First-principles data

Q: What does PBEsol give for Ba3Mo2O9 (space group R-3m)?
A: The calculated minimum direct band gap is 2.131 eV.

Task: estimate the r2SCAN result for ScGe3O6H3 (space group R3m) (under 1.5 GPa).
Answer: calculated minimum direct band gap 2.475 eV

Q: What does LAK give for PS2 (space group C2) (same cell size and shape as AsS2)?
A: The calculated minimum direct band gap is 2.499 eV.

Task: estimate the MGGAC result for M-type LuTaO4 (space group C2/c) (+1% biaxial strain in the (100) plane).
Answer: calculated minimum direct band gap 4.931 eV

Task: estimate the HSE06 result for Zr3SSe5 (space group Cm).
Answer: calculated minimum direct band gap 1.184 eV

Task: estimate the HSE06 result for CsGeO6Cl (space group P312) (+1.6% uniaxial deformation along [11-20], cell otherwise fixed).
Answer: calculated minimum direct band gap 4.226 eV, strain-induced change in total energy 2.066 meV per atom and uniaxial stress (tension positive) 3.218 GPa

Task: estimate the r2SCAN result for MgSnP2O8 (space group C2/m) (-0.5% biaxial strain in the (010) plane).
Answer: calculated minimum direct band gap 3.840 eV

Task: estimate the B3PW91 result for NaSrCoH6 (space group F-43m).
Answer: calculated minimum direct band gap 4.583 eV

Task: estimate the vdW-DF-C09 result for ordered Mg0.4Hg0.4Zn0.2Te (space group I-4m2) (biaxially strained by -1% in the (001) plane).
Answer: calculated minimum direct band gap 0.663 eV

Q: What does HSE06+D3(BJ) give for SnPtS2Se2 (space group Pm)?
A: The calculated minimum direct band gap is 1.164 eV.

Task: estimate the HSE06 result for K3AlP2 (space group C2/c).
Answer: calculated minimum direct band gap 1.942 eV

Task: estimate the r²SCAN+rVV10 result for orthorhombic perovskite BiInO3 (space group Pna21).
Answer: calculated minimum direct band gap 3.500 eV

Task: estimate the HSE06 result for ordered BeCd0.5Zn0.5Se2 (space group I-42m).
Answer: calculated minimum direct band gap 2.982 eV

Task: estimate the HSE06+D3 result for Hf2Sn3S2Se8 (space group P3m1).
Answer: calculated minimum direct band gap 1.669 eV

Q: What does LDA give for Al6Se5S (space group P3m1)?
A: The calculated minimum direct band gap is 2.019 eV.

Q: What does PBEsol give for Ge6SSe2Te3 (space group C2/m) (under 1 GPa) (remark: doubtful: the gap is so narrow that the bands may be crossed or inverted)?
A: The calculated minimum direct band gap is 0.044 eV.